First-principles data

Al3PAsSb [P3m1, trigonal], at a pressure of 8 GPa by DFT (PBE) (remark: doubtful: the gap is so narrow that the bands may be inverted) => reciprocal of the direction-averaged inverse hole effective mass 0.264 m_e